Calculated properties

Within r2SCAN+rVV10, the etch step (*O)3Si(OH) + HF(g) + HF(g) → (*O)3SiF + HF(g) + H2O(g) (HF replacing OH, with a second HF as the proton's relay) on a-SiO$_2$ slab carrying 1.4 free OH per nm² of surface (four-coordinate Si site, Si-O = 1.62/1.64/1.64/1.66 Å in the initial state, 1.62 Å bond dissociates, 1.45 nm² periodic cell) (remark: one patch of a glass that a learned potential made; one site of one small amorphous model; the surface is metastable, as it has a lower form) is found to have a pre-reaction highest occupied energy level of the slab with respect to vacuum of -8.00 eV and an energy of the lowest unoccupied state of the initial slab, referenced to vacuum of -2.22 eV.

Within r2SCAN+rVV10, the reaction SiH2Br2(g) → SiH2Br* + Br* (dissociative adsorption) at two bonded surface atoms (bare Si and bare Si) on H-terminated Si(110) (except at the reaction site) (lateral cell size 1.25 nm²) (remark: its k-points omit Γ, so the gap may be too wide) is found to have a vacuum-aligned highest occupied eigenvalue of the initial slab of -5.14 eV and an E$_{LUMO}$ of the slab vs. vacuum (before the step) of -4.16 eV.